Calculated properties

We ran RS-DDH on monoclinic calcium metavanadate [C2/m] (-4.5% biaxial strain in the (001) plane) and found that its calculated lowest direct bandgap is 5.524 eV. When orthorhombic BiSnHgP [I212121] is calculated with PET-OMat-S (machine-learned potential), the polycrystalline shear modulus in the Voigt-Reuss-Hill approximation is 12.21 GPa, the E_VRH is 33.13 GPa, the Poisson's ratio νH in the Hill approximation is 0.357, the aggregate compressional wave velocity VP is 2.772 km/s, the transverse acoustic velocity vT in polycrystalline form is 1.307 km/s and the Debye temperature derived from elastic moduli is 137.2 K. We ran G0W0+BSE on MgGa2SiN4 [I-42m] and found that its refractive index n at 589 nm with electron-hole interaction is 2.235. We ran PET-OMAD-S (machine-learned potential) on orthorhombic ZnCd3Mg2Se6 [C222] and found that its polycrystalline shear modulus in the Voigt-Reuss-Hill approximation is 15.73 GPa, its E_VRH is 42.75 GPa, its Poisson's ratio νH in the Hill approximation is 0.359, its aggregate compressional wave velocity VP is 3.847 km/s, its transverse acoustic velocity vT in polycrystalline form is 1.803 km/s and its Debye temperature derived from elastic moduli is 202.8 K. When CdHgC4N4Se2S2 [C2] is calculated with EV93, the effective mass of electrons is 1.58 mₑ. When tetragonal GaInMg2 [P4/mmm] is calculated with r2SCAN+rVV10 (remark: doubtful), the ⟨vF⟩ is 11.06 10⁵ m/s. When orthorhombic YLaTe2N6 [Amm2] is calculated with GGA-PBEsol, the formation enthalpy is -0.01 eV/atom. When trigonal Ca2SCl2 [P-3m1] is calculated with rVV10, the elastic stiffness coefficient c33 is 30.76 GPa, the elastic stiffness coefficient c44 is 12.85 GPa and the Poisson's ratio νH in the Hill approximation is 0.264.